DFT results

| crystal | symmetry | functional | remark | maximum zone-center phonon frequency (no LO-TO splitting) [cm⁻¹] |
|---|---|---|---|---|
| Ba3Bi2(PO4)4 | C2/c | r2SCAN | without LO-TO splitting | 1166 |